Calculated properties

bare a-Al2O3, surface Al atom (bonded to 3 O, and to C of the adsorbate; 0.2 Å below the adsorbate-free surface's top heavy atom) beside reacted AlMe3 (split into C2H6Al (on Al and O) and CH3 (on Al)), areal coverage of 0.90 per square nanometer by HSE06 ΔSCF on r2SCAN+rVV10 geometries (remark: its lab check passed, but had no case like this; one small patch, and a learned potential made the glass; other products may be lower) → core-level Al 2p3/2 binding-energy shift (relative to the substrate's own line) 0.37 eV